{"compound": "HfZr4PtS12", "space_group": "C2/m, No. 12", "method": "DFT-LDA", "remark": "doubtful: it includes the strain energy of another functional's geometry", "energy of mixing from Zr2PtS6 and HfZr2S6 in the P-31m structure [meV/atom]": 5.066}